amorphous Al17.7Sr17.7Si6.8O57.8 / HSE06 hybrid DFT (remark: a learned potential made the glass) / calculated band gap Eg including band-tail states: 4.932 eV
amorphous Si52Al48 oxynitride with 16% N / HSE06 hybrid DFT (remark: a learned potential made the glass) / calculated band gap Eg including band-tail states: 4.803 eV
amorphous Si29.5La6.9O52.2N11.4 / HSE06 hybrid DFT (remark: a learned potential made the glass) / calculated band gap Eg including band-tail states: 4.763 eV
amorphous Si15.5Y11.4La10O63.1 / HSE06 hybrid DFT (remark: a learned potential made the glass) / calculated band gap Eg including band-tail states: 5.636 eV
amorphous Si41Al34Sc25 oxide / r2SCAN meta-GGA (remark: a learned potential made the glass) / calculated band gap Eg including band-tail states: 4.372 eV
amorphous Si44Y34Mg12La10 oxide / HSE06 hybrid DFT (remark: a learned potential made the glass) / calculated band gap Eg including band-tail states: 5.627 eV
amorphous Si94Ti6 oxynitride with 28% N / r2SCAN meta-GGA (remark: a learned potential made the glass) / calculated band gap Eg including band-tail states: 1.976 eV
amorphous Si75Ta16La9 oxide / HSE06 hybrid DFT (remark: a learned potential made the glass) / calculated band gap Eg including band-tail states: 5.469 eV
amorphous Al21.6Si12Mg5O61.4 / HSE06 hybrid DFT (remark: a learned potential made the glass) / calculated band gap Eg including band-tail states: 5.135 eV
amorphous Al15.2Si14.1Y7.8O62.8 / HSE06 hybrid DFT (remark: a learned potential made the glass) / calculated band gap Eg including band-tail states: 5.652 eV
amorphous Mg20.4Si20.4O55N4.1 / HSE06 hybrid DFT (remark: a learned potential made the glass) / calculated band gap Eg including band-tail states: 4.817 eV
amorphous Si20.2Ta12.3Sr1.7O51.3N14.5 / HSE06 hybrid DFT (remark: a learned potential made the glass) / calculated band gap Eg including band-tail states: 3.538 eV
amorphous Si18.2Al13.9Ti3.6O64.3 / HSE06 hybrid DFT (remark: a learned potential made the glass) / calculated band gap Eg including band-tail states: 4.260 eV
amorphous Si52Al37Sc11 oxide / HSE06 hybrid DFT (remark: a learned potential made the glass) / calculated band gap Eg including band-tail states: 5.357 eV
amorphous Al23.2Si8Y4.9Ti1.9O62 / HSE06 hybrid DFT (remark: a learned potential made the glass) / calculated band gap Eg including band-tail states: 5.119 eV
amorphous Si21.5Al17.6O43.8N17 / HSE06 hybrid DFT (remark: a learned potential made the glass) / calculated band gap Eg including band-tail states: 4.628 eV